Calculated properties

compound  symmetry  case  method  remark  result
CaSi2  R-3m, rhombohedral  Si_i defect, most favourable hollow-site position identified, excluding dumbbell configurations  RPBE + dilute-defect thermodynamics with r2SCAN vibrations  not checked against measurements  log10 of the equilibrium concentration per lattice site at 400 °C (stoichiometric crystal) -13.7; log10 of the equilibrium concentration per lattice site at 400 °C (0.2 at.% excess Ca) -16.8; log10 of the equilibrium concentration per lattice site at 400 °C (0.2 at.% excess Si) -12.1
a-InGaZnO (In:Ga:Zn = 2:3:1)  -  H on metal at interstitial H (charge -1)  LAK on r2SCAN geometries  such values missed their lab check, which had only other elements; a learned potential made the glass; some sites include a lasting rearrangement of the glass; most sites probably have a lower form  size of the quadrupole coupling C_Q of ²H (mean over 8 sites) 0.071 MHz; size of the quadrupole coupling C_Q of ²H (lowest of 8 sites) 0.032 MHz; size of the quadrupole coupling C_Q of ²H (highest of 8 sites) 0.100 MHz; scatter (1σ) of the size of the quadrupole coupling C_Q of ²H (over 8 sites) 0.022 MHz
aqueous reaction HF + H4F2O3Si3 (SMILES F[Si]1(F)O[SiH2]O[SiH2]O1) → SiF3(OSiH2OSiH2OH)  -  undissociated solutes at 1 mol L⁻¹ in pure water, no explicit solvent molecules  PBE0-D3(BJ)/SMD//B3LYP-D4  checked against only a few measurements; the continuum hydrates HF too weakly  Gibbs energy of reaction at 25 °C -9.9 kJ/mol
zircon-type HfSiO4  -  Vac_O–Vac_O complex, charge -1, spin 1/2, about C1 symmetry, nucleus: Hf with 7 O at 2.11 to 2.28 Å, 3.49 Å from the atom with the most spin  r2SCAN on HSE06 geometries  this charge is never the stable one  net spin on the atom (in its Voronoi cell) 0.139 electrons
clean MgO(100)  -  surface Mg atom (bonded to 5 O, and to N of the adsorbate; 0.2 Å above the adsorbate-free surface's top heavy atom; one of 3 alike) beside intact adsorbed Hf(NMe2)4, adsorbate coverage of 0.71 per nm²  r2SCAN+rVV10  -  shortest bond length Mg-O 2.07 Å; longest bond length Mg-O 2.25 Å; bond length Mg-N (to the adsorbate) 2.34 Å
charge-compensated Al/Sc co-doped polar orthorhombic HfO2 (Pca2_1) with Al on 6.25% and Sc on 6.25% of cation sites and vacancies on 3.12% of O sites  -  unstressed, one Hf28Al2Sc2O62 SQS, uniform polarization inversion, polar → tetragonal → reversed polar  LDA  the same calculation in r2SCAN+rVV10 missed its lab check; the tetragonal structure is distorted; real films switch at far lower fields  intrinsic coercive field from the path's steepest slope (forward) 9.6 MV/cm; intrinsic coercive field from the path's steepest slope (backward) 33.3 MV/cm
one Ir atom on free-standing monolayer 1T-HfS2 with two S vacancies, one in each face and as close as they can be  -  where it lands  r2SCAN+rVV10  the spin state depends on the k-mesh  Hirshfeld moment of Ir 0.01 μB; net spin moment 1 μB
gaseous SiMe(OH)⁺  -  doublet, cation of: hydroxo(methyl)silicon  ωB97X-D3(BJ)  -  Hirshfeld charge on the Si atom 0.78 e; Hirshfeld charge on the methyl ligand 0.19 e; Hirshfeld charge on the hydroxo ligand 0.04 e; Hirshfeld spin population on the Si atom 0.69; Hirshfeld spin population on the methyl ligand 0.21; Hirshfeld spin population on the hydroxo ligand 0.10